## tetragonal Cl12Cs4GaInLi2 (I4/mmm)
PW91 results
remark: doubtful: it includes the strain energy of another functional's geometry
energy of mixing from Cs2LiInCl6 and Cs2LiGaCl6 in the P4/mmm structure: -1.536 meV/atom